formula	theory	remark	result
one Ir atom on free-standing graphene with a divacancy whose 4 rim atoms are replaced by N	r2SCAN+rVV10	not checked against measurements; the atom falls into the opening, which then holds it; leaving the opening costs more	out-of-plane migration barrier through the layer from the landing site 0.00 eV
one Mn atom on free-standing monolayer h-BN with a 21.8° tilt boundary of pentagons and heptagons, with N-N bonds	RPBE on r2SCAN+rVV10 geometries	not checked against measurements; a trap on the path costs more to leave; from below, a trap on the path costs more to leave	ΔE‡ for downward passage through the sheet, relative to the landing site on the upper face 1.07 eV; ΔE‡ for upward passage through the sheet, relative to the landing site on the lower face 1.12 eV
one W atom on free-standing graphene with a divacancy whose 4 rim atoms are replaced by N	HSE06+rVV10 on r2SCAN+rVV10 geometries	not checked against measurements; leaving the opening costs more	out-of-plane migration barrier through the layer from the landing site 0.29 eV
single Bi atom on freestanding 1T-PtS₂ monolayer with two S vacancies at nearest sites on opposite faces	RPBE on r2SCAN+rVV10 geometries	not checked against measurements; the empty opening is metastable; leaving the opening costs more	out-of-plane migration barrier through the layer from the landing site 2.22 eV
one Ru atom on free-standing monolayer 1H-MoS2 with O in place of both S atoms of one column	RPBE on r2SCAN+rVV10 geometries	not checked against measurements; assumes that the spin changes freely	out-of-plane migration barrier through the layer from the landing site 2.79 eV
single Ta atom on freestanding 1T-HfS₂ monolayer with two S vacancies at nearest sites on opposite faces	r2SCAN+rVV10	not checked against measurements	out-of-plane migration barrier through the layer from the landing site 1.89 eV
Ni single atom on freestanding graphene with a one-hexagon pore whose 6 edge atoms are singly passivated by H	RPBE on r2SCAN+rVV10 geometries	not checked against measurements	out-of-plane migration barrier through the layer from the landing site 0.94 eV
GaSe monolayer, free-standing, with one top-side Se point vacancy and one Ga atom	HSE06+rVV10 on r2SCAN+rVV10 geometries	not checked against measurements; may not be converged; a trap on the path costs more to leave	ΔE‡ for downward passage through the sheet, relative to the landing site on the upper face 2.40 eV; ΔE‡ for upward passage through the sheet, relative to the landing site on the lower face 2.10 eV
Ga single atom + V_Se(top) in free-standing 1T-HfSe₂ monolayer	r2SCAN+rVV10	not checked against measurements; assumes that the spin changes freely	ΔE‡ for downward passage through the sheet, relative to the landing site on the upper face 2.10 eV; ΔE‡ for upward passage through the sheet, relative to the landing site on the lower face 1.77 eV
one Ag atom on a free-standing 1H-WS₂ sheet missing one complete WS_6 trigonal prism	r2SCAN+rVV10	not checked against measurements; the empty opening is metastable; the atom falls into the opening, which then holds it; leaving the opening costs more	out-of-plane migration barrier through the layer from the landing site 0.00 eV
one Al atom on free-standing monolayer 1H-MoSe2 with O in place of one Se of the upper face	rev-vdW-DF2 on r2SCAN+rVV10 geometries	not checked against measurements	ΔE‡ for downward passage through the sheet, relative to the landing site on the upper face 3.10 eV; ΔE‡ for upward passage through the sheet, relative to the landing site on the lower face 2.23 eV
one Au atom on suspended single-layer 1H-MoS₂ with one O substituting for S on the upper side	RPBE on r2SCAN+rVV10 geometries	not checked against measurements	ΔE‡ for downward passage through the sheet, relative to the landing site on the upper face 6.45 eV; ΔE‡ for upward passage through the sheet, relative to the landing site on the lower face 6.58 eV
one Mo adatom on free-standing monolayer h-BN with a four-atom hole (one N and its three neighbours) whose 6 rim atoms each carry one H	rev-vdW-DF2 on r2SCAN+rVV10 geometries	not checked against measurements; assumes that the spin changes freely	out-of-plane migration barrier through the layer from the landing site 1.15 eV
one Cd atom on free-standing graphene with a six-atom hole (one ring)	r2SCAN+rVV10	not checked against measurements; the atom falls into the opening, which then holds it; leaving the opening costs more	out-of-plane migration barrier through the layer from the landing site 0.00 eV
lone Al atom on a substrate-free pristine 1T-PtSe₂ single layer	HSE06+rVV10 on r2SCAN+rVV10 geometries	not checked against measurements; may not be converged; a trap on the path costs more to leave; this method shows no barrier at that structure	out-of-plane migration barrier through the layer from the landing site -0.12 eV
InSe monolayer, free-standing, with one top-side Se point vacancy and one Ag atom	RPBE on r2SCAN+rVV10 geometries	not checked against measurements	ΔE‡ for downward passage through the sheet, relative to the landing site on the upper face 1.38 eV; ΔE‡ for upward passage through the sheet, relative to the landing site on the lower face 0.94 eV
free-standing monolayer 1H-MoS₂ at 2% biaxial tension with two S vacancies, one in each face and as close as possible, plus one adsorbed Mo atom	r2SCAN+rVV10	not checked against measurements; leaving the opening costs more	out-of-plane migration barrier through the layer from the landing site 1.93 eV
single Cr atom on freestanding 1T-SnS₂ monolayer with two S vacancies at nearest sites on opposite faces	r2SCAN+rVV10	not checked against measurements	out-of-plane migration barrier through the layer from the landing site 1.74 eV; ΔE‡ for passage through the sheet from the most stable site 2.83 eV
Zn/h-BN free-standing monolayer with a pentagon-heptagon grain boundary, tilt angle 21.8°, homoelemental N-N bonds (one Zn atom)	HSE06+rVV10 on r2SCAN+rVV10 geometries	not checked against measurements	ΔE‡ for downward passage through the sheet, relative to the landing site on the upper face 3.31 eV; ΔE‡ for upward passage through the sheet, relative to the landing site on the lower face 3.27 eV
single Ru atom on freestanding graphene with a divacancy reconstructed into three pentagons and three heptagons	rev-vdW-DF2 on r2SCAN+rVV10 geometries	not checked against measurements	out-of-plane migration barrier through the layer from the landing site 2.97 eV
one Pd atom on free-standing monolayer 1T-SnS2 with two S vacancies, one in each face and as close as they can be	HSE06+rVV10 on r2SCAN+rVV10 geometries	not checked against measurements	out-of-plane migration barrier through the layer from the landing site 1.62 eV
one Al atom on free-standing graphene with a four-atom hole (one C and its three neighbours)	HSE06+rVV10 on r2SCAN+rVV10 geometries	not checked against measurements; leaving the opening costs more	out-of-plane migration barrier through the layer from the landing site 0.98 eV; ΔE‡ for passage through the sheet from the most stable site 0.85 eV
one Sc atom on free-standing pristine monolayer 1H-NbS2	r2SCAN+rVV10 on rev-vdW-DF2 geometries	not checked against measurements; noisy, as this method makes the sheet falsely magnetic	out-of-plane migration barrier through the layer from the landing site 4.04 eV
single Ti atom on freestanding graphene with a H-terminated four-atom hole (one C and its three neighbours), one H on each of 6 rim atoms	HSE06+rVV10 on r2SCAN+rVV10 geometries	not checked against measurements; leaving the opening costs more	out-of-plane migration barrier through the layer from the landing site 0.11 eV; ΔE‡ for passage through the sheet from the most stable site 0.21 eV
one Co atom on free-standing monolayer 1T-HfSe2 with one Se vacancy in the upper face	RPBE on r2SCAN+rVV10 geometries	not checked against measurements	ΔE‡ for downward passage through the sheet, relative to the landing site on the upper face 0.72 eV; ΔE‡ for upward passage through the sheet, relative to the landing site on the lower face 1.57 eV
one Ir atom on free-standing monolayer 1H-WS2 with two S vacancies, one in each face and as close as they can be	RPBE on r2SCAN+rVV10 geometries	not checked against measurements; leaving the opening costs more	out-of-plane migration barrier through the layer from the landing site 2.72 eV
isolated In atom on unsupported graphene with a carbon divacancy	rev-vdW-DF2 on r2SCAN+rVV10 geometries	not checked against measurements; a trap on the path costs more to leave; leaving the opening costs more	out-of-plane migration barrier through the layer from the landing site 0.90 eV
one Sr atom on free-standing pristine monolayer InSe	HSE06+rVV10 on r2SCAN+rVV10 geometries	not checked against measurements; may not be converged; a trap on the path costs more to leave	out-of-plane migration barrier through the layer from the landing site 0.74 eV
GaS monolayer, free-standing, with one top-side S point vacancy and one Y atom	RPBE on r2SCAN+rVV10 geometries	not checked against measurements; a trap on the path costs more to leave; from below, a trap on the path costs more to leave; the highest hop lies on one face, not in the crossing; leaving the opening costs more	ΔE‡ for downward passage through the sheet, relative to the landing site on the upper face 1.16 eV; ΔE‡ for upward passage through the sheet, relative to the landing site on the lower face 0.49 eV
one Cu atom on free-standing pristine monolayer GaSe	HSE06+rVV10 on r2SCAN+rVV10 geometries	not checked against measurements; a trap on the path costs more to leave	out-of-plane migration barrier through the layer from the landing site 0.46 eV
one Pt atom adsorbed on a freestanding 1H-MoS₂ monolayer bearing one upper-surface V_S, at 2% biaxial tension	rev-vdW-DF2 on r2SCAN+rVV10 geometries	not checked against measurements	ΔE‡ for downward passage through the sheet, relative to the landing site on the upper face 4.61 eV; ΔE‡ for upward passage through the sheet, relative to the landing site on the lower face 1.90 eV
one Pt atom on free-standing monolayer h-BN with a six-atom hole (one ring)	r2SCAN+rVV10	not checked against measurements; the atom falls into the opening, which then holds it; leaving the opening costs more	out-of-plane migration barrier through the layer from the landing site 0.00 eV